First-principles data

r²SCAN run on GaPd2Mn (space group I4/mmm, tetragonal), neutral Mn(Pd) defect, 32-atom cell finished: mean outward shift of the defect site's first shell of neighbours = -0.003 Å, largest shift of a host atom = 0.053 Å
r2SCAN+rVV10 run on CuCo3(11-20) (space group R-3m, rhombohedral), 6.1 Å film finished: density of states within about 0.2 eV of the Fermi level = 0.683 states/eV per atom, spin polarisation near the Fermi level = -61.81 %, largest spin moment on one atom = 2.098 μB
r²SCAN run on Al5Ru2Mn (space group I4/mmm, tetragonal) (remark: doubtful: it includes the strain energy of another functional's geometry) finished: energy of mixing from Mn3Al5 and Ru3Al5 in the P4/mmm structure = 2.102 meV/atom
r²SCAN run on Ga2RuMg(010) (space group P2_1/c, monoclinic), 11.1 Å film finished: surface energy = 1.64 J/m2
OFR2 run on HfWO4 (space group Cmmm), (100) surface, 13.5 Å film finished: density of states within about 0.2 eV of the Fermi level = 0.369 states/eV per atom
HSE run on TlCs2Cl5(100) (space group I4mm, tetragonal), 7.7 Å film finished: ionization energy = 8.01 eV
r²SCAN run on Ag6Au8Pt(0001) (space group R-3, rhombohedral), 11.6 Å film finished: density of states within about 0.2 eV of the Fermi level = 0.298 states/eV per atom
r²SCAN run on CoMoNb2(110) (space group P4/mmm, tetragonal), 8.9 Å film (remark: doubtful) finished: work function = 4.57 eV
r²SCAN run on Al5CoCr (space group P4/mmm, tetragonal), neutral V(Co) defect, 28-atom cell finished: mean outward shift of the defect site's first shell of neighbours = 0.003 Å, largest shift of a host atom = 0.026 Å
r2SCAN+D3(BJ)-ATM run on Sc3SiSe2 (space group Immm, orthorhombic) finished: density of states within about 0.4 eV of the Fermi level = 0.328 states/eV per atom
r²SCAN run on Sn5SiGe6 (space group P1), neutral Sn vacancy (next to 1 Ge and 3 Sn), 24-atom cell, from the pure elements (remark: doubtful: it includes the strain energy of another functional's geometry) finished: defect formation energy = 1.62 eV
HSE run on TiPbO3 (space group C2/c, monoclinic), Sb(Pb) defect (site 2 of 2), 1 in 8 finished: calculated widest gap near the Fermi level = 3.733 eV, calculated gap between filled and empty levels = 0.000 eV
SevenNet-l3i5 (machine-learned potential) run on Lu4SrBa2O9 (space group R32, rhombohedral) finished: shear modulus (Hill average) = 54.72 GPa, Young's modulus (Hill average) = 140.7 GPa, elastic constant C11 = 201.4 GPa, elastic constant C12 = 84.56 GPa, elastic constant C13 = 50.76 GPa, elastic constant C33 = 211.6 GPa
GGA-PBEsol run on Mg2BeTeSeS (space group Cm, monoclinic) finished: energy of formation = -0.94 eV/atom
r²SCAN run on RuMgAs (space group P4/nmm, tetragonal), Mn(Ru) defect, 1 in 8 finished: lattice constant a = 4.101 Å, lattice constant c = 6.037 Å, mean distance from the doped site to its 12 nearest neighbours = 2.737 Å, change in volume per atom = -0.314 %
HSE run on Ta4Al2CN (space group P-3m1), neutral O interstitial, 32-atom cell finished: density of states within about 0.4 eV of the Fermi level = 0.248 states/eV per atom